Calculated properties

CoPd$_3$Au$_2$Sn$_8$ (space group Pm, no. 6)
functional: r²SCAN
mean atomic volume: 21.3 Å3/atom

anti-K2NiF4-type Ca$_4$Bi$_2$O, (100) biaxial strain, ε = +3%
functional: GGA-PBEsol
m$_e$*: 0.21 m_e

VMoP$_2$ (space group P$\bar{6}$m2, no. 187)
functional: PET-MAD-S 1.6 (machine-learned potential)
E$_{form}$: -0.80 eV atom⁻¹

CaGe$_2$P$_2$ (space group R$\bar{3}$m, no. 166)
functional: r2SCAN+rVV10
D(E) averaged from about 0.2 eV below to about 0.2 eV above E$_F$: 0.062 states/eV per atom

TiMo2Al2 (space group P4/mbm)
functional: PET-OMat-S (machine-learned potential)
minimum optical phonon frequency ω$_{min}$ at the Γ point (imaginary modes negative): 90.27 cm⁻¹

K$_5$PdAgO$_2$ (space group P4/mmm, no. 123), +2% [001] uniaxial strain, lateral dimensions fixed
functional: HSE
calculated bandgap energy: 0.98 eV

LiIrSi$_2$O$_6$ (space group R3, no. 146)
functional: HSE
length of lattice vector a: 4.832 angstrom
unit-cell parameter c: 12.60 angstrom
crystallographic density D$_x$: 6.868 g/cm3
nearest-neighbor distance averaged over all atoms: 1.792 angstrom

YNi$_2$C$_2$ (space group Fddd, no. 70)
functional: GGA-PBEsol
mean atomic volume: 11.2 Å3/atom

Tl$_2$Te$_5$ (space group C2/m, no. 12)
functional: PET-MAD-S 1.6 (machine-learned potential)
remark: without LO-TO splitting
highest optical phonon frequency at Γ: 144 cm⁻¹

C$_{22}$H$_{12}$N$_2$O$_2$S (space group P$\bar{1}$, no. 2), at 0.5 GPa
functional: rVV10
longest H–X distance (X = first-shell neighbor): 1.091 angstrom
ΔV/V$_0$: -3.301 %

C$_6$H$_9$GaF$_3$NO (space group P2$_1$/c, no. 14)
functional: HSE06+D3(BJ)
mean atomic volume: 10.0 Å3/atom

Sr$_3$CuMoO$_6$ (space group C2/c, no. 15)
functional: GGA-PBEsol
average distance from the Mo site to its 6 nearest neighbors: 1.983 angstrom

Cu5Zn4Al (space group P4/mmm)
functional: r²SCAN
D(E) averaged from about 0.2 eV below to about 0.2 eV above E$_F$: 0.220 states/eV per atom

wurtzite cadmium(II) selenide, uniaxial [1$\bar{1}$00] strain of -2.4%
functional: HSE
calculated bandgap energy: 1.47 eV
experiment: unstrained CdSe (P63mc): band gap = 1.7 eV (bulk)

PtNi$_3$Al$_4$ (space group Im$\bar{3}$m, no. 229)
functional: HISS
mean atomic volume: 12.4 Å3/atom

TiScBr$_6$ (space group R$\bar{3}$, no. 148)
functional: GGA-PBEsol
mean atomic volume: 26.9 Å3/atom

In$_4$GaN$_4$Bi (space group R3m, no. 160)
functional: r²SCAN
D(E) averaged from about 0.2 eV below to about 0.2 eV above E$_F$: 0.114 states/eV per atom

Al$_4$As$_3$Sb (space group R3m, no. 160), uniaxial [0001] strain of +2%
functional: GGA-PBEsol
hole effective mass (harmonic mean over directions): 0.241 m_e
strain energy per atom: 3.420 meV/atom
uniaxial stress σ (positive in tension): 2.281 GPa

hexagonal barium nickel oxide (BaNiO₃) (space group P6₃mc)
functional: r²SCAN
remark: doubtful: it includes the strain energy of another functional's geometry
E$_{form}$: -1.92 eV atom⁻¹

ScPt$_5$In$_2$ (space group I4/mmm, no. 139), (001) plane strained biaxially by +1.5%, remaining dimensions unchanged
functional: GGA-PBEsol
calculated bandgap energy: 0.00 eV

Mg$_2$Ta$_2$O$_7$ (space group C2/m, no. 12)
functional: r²SCAN
mean atomic volume: 13.5 Å3/atom

SrCd$_2$As$_2$ (space group P$\bar{3}$m1, no. 164), uniaxial [0001] strain of +1.6%
functional: GGA-PBEsol
mean atomic volume: 25.3 Å3/atom

K$_2$Ag$_2$TiSe$_4$ (space group C222, no. 21)
functional: GGA-PBEsol
remark: doubtful
m$_e$*: 0.80 m_e

In$_3$N$_2$As (space group I$\bar{4}$m2, no. 119)
functional: PET-OMAD-S (machine-learned potential)
K$_0$: 95 GPa